Computed values

We ran r2SCAN on r2SCAN+rVV10 geometries on reacted SOCl2 (split into OS (on Si) and 2 × Cl (on Si)) on clean Si(100)-p(2×2) with buckled dimers (coverage 0.85 per nm²) (remark: other products may be lower) and found that its adsorption-induced vacuum level shift ΔE_vac (relative to the surface without adsorbate) is 0.36 eV. When the AbA/CaC/AcA polytype of 3-layer MoSe2 (sites lettered from the bottom, anions in capitals) is calculated with rev-vdW-DF2 with spin-orbit coupling (remark: not checked against measurements), the VB edge position at Γ relative to E_vac on the upper side is -5.246 eV, the fraction of the VBM state localized on layer 1 from the bottom is 27 %, the fraction of the VBM state localized on layer 2 from the bottom is 58 %, the fraction of the VBM state localized on layer 3 from the bottom is 16 %, the vacuum-aligned CBM at fractional position 0.56 along Γ→K (top-side vacuum reference) is -4.259 eV and the fraction of the CBM state localized on layer 1 from the bottom is 18 %. We ran PW6B95-D3(BJ)//ωB97X-D3(BJ) on the gas-phase reaction MoOF4 + cyclo[OSiH2OSiH2OSiH2OSiH2] → MoO(OSiH2OSiH2OSiH2OSiH2F)F3 (second reactant: a molecular model of a siloxane ring of four Si; surface modeled: silica) (remark: not checked against measurements; the new group bends back onto the metal, which a surface may not allow) and found that its enthalpy of reaction at 298 K is -81.3 kJ/mol. We ran r2SCAN on an O atom (bonded to 2 Ga and 1 Zn at 1.82 to 2.01 Å) in amorphous In-Ga-Zn-O (In:Ga:Zn = 5:1:3) (defect-free, quenched sample 3) (remark: such values missed their lab check; a learned potential made the glass) and found that its ¹⁷O quadrupole coupling constant (C_Q) is 4.42 MHz and its η (EFG) is 0.45.